Computed values

| crystal | space group | case | method | remark | isotropic ⁷³Ge hyperfine coupling a [MHz] | axial ⁷³Ge hyperfine coupling b (A∥ = a + 2b) [MHz] |
|---|---|---|---|---|---|---|
| diamond-cubic Ge | - | complex formed by interstitial H and a vacancy (H_i–Vac_Ge), at the measured lattice, charge -2, spin 1/2, about Cs symmetry, nucleus: Ge with 4 Ge at 2.45 to 2.49 Å, 4.31 Å from the atom with the most spin, mean of 2 alike | DD-PBE0 on HSE06 geometries | probably depends on the cell's size; sensitive to the k-mesh; the isotropic part lacks core polarization | -7.33 | -1.95 |
| rutile GeO2 | No. 136 | Rh incorporated on the Ge sublattice (Rh_Ge), charge +1, spin 1, about D2h symmetry, nucleus: Ge with 6 O at 1.87 to 1.95 Å, 3.47 Å from the atom with the most spin, mean of 4 alike | r2SCAN on HSE06 geometries | the isotropic part lacks core polarization | 1.23 | -0.03 |